Simulation summary

1. ordered Ge0.75Si0.25O2 (space group P2/m), neutral V_Ge defect (site 2 of 2), 48-atom cell, from the pure elements: PET-OMat-S+D3(BJ) (machine-learned potential) defect formation energy 11.57 eV
2. MgZnO2 (space group R-3m), neutral Zn vacancy, under -1.5% of biaxial strain in the (0001) plane ({111} on the underlying cubic axes), 28-atom cell, from the pure elements: GGA-PBEsol defect formation energy 4.92 eV
3. NbW2MoS8 (space group P-6m2), neutral S vacancy (site 3 of 4), 36-atom cell, from the pure elements: PET-OMat-S (machine-learned potential) (remark: doubtful: it includes the strain energy of another functional's geometry) defect formation energy 3.18 eV
4. Mg2GeSiO6 (space group R3), neutral Ge-on-Si antisite, 40-atom cell, from the pure elements: MACE-MPA-0 (machine-learned potential) defect formation energy 2.94 eV
5. In3P2Sb (space group P2), neutral In_P defect (site 3 of 3), 24-atom cell, from the pure elements: r2SCAN meta-GGA defect formation energy 1.68 eV
6. Ti3TaSi2Ge2 (space group Pmmm), neutral Ti_Ta defect, 32-atom cell, from the pure elements: GGA-PBE defect formation energy -0.73 eV
7. NiLiP2O7 (space group C2), neutral V_O defect (site 2 of 4), 33-atom cell, from the pure elements: GGA-PBEsol defect formation energy 1.34 eV
8. LiHS (space group Pmc2_1), neutral V_S defect (site 2 of 2), 24-atom cell, from the pure elements: r2SCAN meta-GGA defect formation energy 2.51 eV
9. NiTiSi4 (space group R-3m), neutral V_Si defect (7-fold site), 24-atom cell, from the pure elements: PET-OMAD-S (machine-learned potential) defect formation energy 1.94 eV
10. Sn2Ni2CuAg3 (space group Amm2), neutral V_Ag defect (next to 4 Ag, 4 Ni and 4 Sn), 32-atom cell, from the pure elements: MACE-MPA-0 (machine-learned potential) defect formation energy 0.21 eV
11. TaKO3 (space group Pm-3m), neutral V_Ta defect, 40-atom cell, from the pure elements: DFT-LDA (remark: doubtful: it includes the strain energy of another functional's geometry) defect formation energy 19.11 eV
12. WB4 (space group Immm), neutral W vacancy, under +1.5% of biaxial strain in the (001) plane, 40-atom cell, W-rich: GGA-PBE (remark: doubtful: it includes the strain energy of another functional's geometry) defect formation energy 4.33 eV